First-principles data

The initial uptake of MoCl5 after the inhibitor acetylacetone (enol) (100 Pa; a full layer wherever it stays) on adsorbate-free Mo(110) paired with AlN(0001) bearing one NH2 or NH3 on each surface Al atom in a 3:1 ratio (p_precursor = 10 Pa) was studied in transition-state theory on optB88-vdW//r2SCAN+rVV10 (no better than guessing on published processes) (remark: r2SCAN+rVV10 missed its lab check on sticking probabilities; first steps on ideal surfaces, not a film's selectivity; the limits are for a further step that takes 1 s or no time; this approach missed its lab check on selectivity; uptake on AlN may be too low; uptake on Mo(110) is rough), where its lower limit of log10 of the uptake-rate ratio Mo(110)/AlN at 250 °C equals -1.8, its lower limit of log10 of the uptake-rate ratio Mo(110)/AlN at 400 °C equals -4.3, its lower limit of log10 of the uptake-rate ratio Mo(110)/AlN at 550 °C equals -5.9, its upper bound on log10 of the uptake-rate ratio, Mo(110) to AlN, at 250 °C equals 2.9, its upper bound on log10 of the uptake-rate ratio, Mo(110) to AlN, at 400 °C equals 1.7 and its upper bound on log10 of the uptake-rate ratio, Mo(110) to AlN, at 550 °C equals 1.4.